{"formula": "tetragonal GaH₄Rb", "sg": "I4̄m2", "xc": "PBEsol", "theoretical minimum direct band gap [eV]": 3.657}